First-principles data

- monoclinic BaCaGaF7 [P2/c, monoclinic]: r²SCAN theoretical VBM–CBM gap 7.1 eV
- orthorhombic CaP6N12H4 [Cmce, orthorhombic]: r²SCAN theoretical VBM–CBM gap 4.8 eV
- hexagonal KAs4O6Br [P6/mmm, hexagonal]: r²SCAN+rVV10 theoretical VBM–CBM gap 3.7 eV
- SrCaCo(PO4)2 [P-1]: r²SCAN+U theoretical VBM–CBM gap 3.6 eV